Simulation summary

- YNi4Si in Cmmm: r2SCAN meta-GGA r.m.s. amplitude of vibration of silicon parallel to the a axis at 298 K 0.079 angstrom, rms displacement of Si along the b axis at 298 K 0.066 angstrom, √⟨u_c²⟩ of Si at 298 K 0.064 angstrom
- Ca5Te4S in Immm: r2SCAN+rVV10 r.m.s. amplitude of vibration of sulfur parallel to the a axis at 298 K 0.097 angstrom, rms displacement of S along the b axis at 298 K 0.127 angstrom, √⟨u_c²⟩ of S at 298 K 0.098 angstrom
- CuMnVO₄ in Cmcm: r2SCAN+U r.m.s. amplitude of vibration of copper parallel to the a axis at 298 K 0.249 angstrom, rms displacement of Cu along the b axis at 298 K 0.165 angstrom, √⟨u_c²⟩ of Cu at 298 K 0.092 angstrom, r.m.s. amplitude of vibration of manganese parallel to the a axis at 298 K 0.088 angstrom, rms displacement of Mn along the b axis at 298 K 0.089 angstrom, √⟨u_c²⟩ of Mn at 298 K 0.080 angstrom
- AgScF₄ in P2₁/c: r2SCAN meta-GGA r.m.s. amplitude of vibration of silver parallel to the a axis at 298 K 0.280 angstrom, rms displacement of Ag along the b axis at 298 K 0.249 angstrom, √⟨u_c²⟩ of Ag at 298 K 0.202 angstrom, r.m.s. amplitude of vibration of scandium parallel to the a axis at 298 K 0.121 angstrom, rms displacement of Sc along the b axis at 298 K 0.095 angstrom, √⟨u_c²⟩ of Sc at 298 K 0.093 angstrom
- Ca₉Sn₃N₂ in P3̄m1: r2SCAN meta-GGA √⟨u_c²⟩ of Ca at 298 K 0.109 angstrom, root-mean-square displacement of calcium perpendicular to the c axis at 298 K 0.108 angstrom, √⟨u_c²⟩ of Sn at 298 K 0.101 angstrom, root-mean-square displacement of tin perpendicular to the c axis at 298 K 0.101 angstrom, √⟨u_c²⟩ of N at 298 K 0.086 angstrom, root-mean-square displacement of nitrogen perpendicular to the c axis at 298 K 0.087 angstrom
- praseodymium orthovanadate in I4₁/amd: r2SCAN meta-GGA √⟨u_c²⟩ of Pr at 298 K 0.060 angstrom, root-mean-square displacement of praseodymium perpendicular to the c axis at 298 K 0.080 angstrom, √⟨u_c²⟩ of V at 298 K 0.057 angstrom, root-mean-square displacement of vanadium perpendicular to the c axis at 298 K 0.080 angstrom, √⟨u_c²⟩ of O at 298 K 0.085 angstrom, root-mean-square displacement of oxygen perpendicular to the c axis at 298 K 0.110 angstrom
- SrCa₂V₂O₈ in R3̄: r2SCAN meta-GGA √⟨u_c²⟩ of Sr at 298 K 0.073 angstrom, root-mean-square displacement of strontium perpendicular to the c axis at 298 K 0.148 angstrom, √⟨u_c²⟩ of Ca at 298 K 0.083 angstrom, root-mean-square displacement of calcium perpendicular to the c axis at 298 K 0.096 angstrom, √⟨u_c²⟩ of V at 298 K 0.070 angstrom, root-mean-square displacement of vanadium perpendicular to the c axis at 298 K 0.077 angstrom
- Ca₂MgSe₃ in Immm: r2SCAN meta-GGA r.m.s. amplitude of vibration of selenium parallel to the a axis at 298 K 0.092 angstrom, rms displacement of Se along the b axis at 298 K 0.100 angstrom, √⟨u_c²⟩ of Se at 298 K 0.090 angstrom
- ZnBe2Te3 in Cc: r2SCAN meta-GGA r.m.s. amplitude of vibration of zinc parallel to the a axis at 298 K 0.107 angstrom, rms displacement of Zn along the b axis at 298 K 0.107 angstrom, √⟨u_c²⟩ of Zn at 298 K 0.109 angstrom, r.m.s. amplitude of vibration of beryllium parallel to the a axis at 298 K 0.105 angstrom, rms displacement of Be along the b axis at 298 K 0.104 angstrom, √⟨u_c²⟩ of Be at 298 K 0.105 angstrom
- YRuO3 in Pnma: r2SCAN meta-GGA r.m.s. amplitude of vibration of oxygen parallel to the a axis at 298 K 0.073 angstrom, rms displacement of O along the b axis at 298 K 0.079 angstrom, √⟨u_c²⟩ of O at 298 K 0.075 angstrom
- ordered InSb₀.₅As₀.₅ in I4̄2d: r2SCAN+rVV10 √⟨u_c²⟩ of In at 298 K 0.120 angstrom, root-mean-square displacement of indium perpendicular to the c axis at 298 K 0.120 angstrom, √⟨u_c²⟩ of Sb at 298 K 0.113 angstrom, root-mean-square displacement of antimony perpendicular to the c axis at 298 K 0.110 angstrom, √⟨u_c²⟩ of As at 298 K 0.106 angstrom, root-mean-square displacement of arsenic perpendicular to the c axis at 298 K 0.109 angstrom
- Ba3AlP3 in Cmce: r2SCAN+rVV10 r.m.s. amplitude of vibration of phosphorus parallel to the a axis at 298 K 0.107 angstrom, rms displacement of P along the b axis at 298 K 0.116 angstrom, √⟨u_c²⟩ of P at 298 K 0.109 angstrom